We ran r2SCAN meta-GGA on the (010) Sc6Ir2O surface (space group P21/c, #14) and found that its work function is 2.84 eV.

We ran r2SCAN meta-GGA on the (0001) Li2SrCu2P2 surface (space group R-3m, #166) and found that its surface energy γ is 0.46 J m⁻².

When the (101) La2ZnO4 surface (space group Pnma, #62) is calculated with r2SCAN meta-GGA, the surface energy γ is 0.70 J m⁻².

When MoSi2O6 (space group C2/c, #15) is calculated with r2SCAN+U, the Λ_50 (r2SCAN+U phonon BTE, 300 K) is 9.6 nm, the four-phonon scattering fraction for heat-carrying modes at 300 K from the Boltzmann transport equation with r2SCAN+U is 15.0 % and the fraction of bulk lattice thermal conductivity retained at a grain size of 50 nm (300 K, r2SCAN+U) is 73.4 %.